Calculated properties

With HSE06, we obtain for an adatom of H on free-standing monolayer WSe2 (2H) under 4% biaxial tension (remark: the same atoms are lower as another defect; such sites, shapes and spins missed their lab check) a height of the H atom above the outermost atomic plane (q = 0) of 0.18 Å, a net atomic charge of H from Bader analysis, charge state 0 of -0.12 e, a N_↑ − N_↓ (q = -1) of 0.0 μ_B, a shortest H–W interatomic distance at charge -1 of 1.67 Å, a height of the H atom above the outermost atomic plane (q = -1) of 0.22 Å and a net atomic charge of H from Bader analysis, charge state -1 of -0.14 e.